Within r2SCAN meta-GGA, Ti2CaSrO6(101) in Cmcm is found to have a surface energy γ of 1.09 J/m^2. Within r2SCAN meta-GGA, the (021) surface of magnesium metastannate (MgSnO3) in Cmcm is found to have a surface energy γ of 1.27 J/m^2.